Computed values

| formula | symmetry | case | theory | remark | result |
|---|---|---|---|---|---|
| wurtzite CSi | - | carriers: both | PBEsol, with HSE06's band energies | - | τ_m (holes) 94 fs; magnitude of the thermoelectric power α for hole doping of 10¹⁸ cm⁻³ within that model 520 uV/K; relative contribution of acoustic modes to the resistivity of holes, to the nearest 5% 50 %; hole DOS effective mass from the HSE06 band structure 1.66 m_0; ambipolar mobility 259 cm²/Vs |
| BePtS₂ | P4₂/mmc | carriers: both | PBEsol, with HSE06's band energies | - | τ_m (holes) 96 fs; magnitude of the thermoelectric power α for hole doping of 10¹⁸ cm⁻³ within that model 470 uV/K; relative contribution of acoustic modes to the resistivity of holes, to the nearest 5% 10 %; hole DOS effective mass from the HSE06 band structure 1.09 m_0; ambipolar mobility 311 cm²/Vs |
| CO₂Th₂ | P3̄m1 | carriers: both | PBEsol, with HSE06's band energies | - | τ_m (holes) 8 fs; magnitude of the thermoelectric power α for hole doping of 10¹⁸ cm⁻³ within that model 680 uV/K; relative contribution of acoustic modes to the resistivity of holes, to the nearest 5% 10 %; hole DOS effective mass from the HSE06 band structure 5.37 m_0; ambipolar mobility 13 cm²/Vs |
| Cd₃Te₄Zn | I4̄2m | - | PBEsol, with HSE06's band energies | - | τ_m (holes) 40 fs; hole mobility parallel to the c axis of a uniaxial crystal 130 cm²/Vs; hole mobility along the highest-mobility axis (full matrix elements) 140 cm²/Vs; magnitude of the thermoelectric power α for hole doping of 10¹⁸ cm⁻³ within that model 430 uV/K; hole DOS effective mass from the HSE06 band structure 0.62 m_0; μ_e ⊥ c (tetragonal, trigonal or hexagonal) 1500 cm²/Vs |
| SbScTe₃ | Pnma | - | PBEsol, with HSE06's band energies | not converged | τ_m (holes) 28 fs; hole mobility along the highest-mobility axis (full matrix elements) 97 cm²/Vs; weighted mobility of holes 73 cm²/Vs |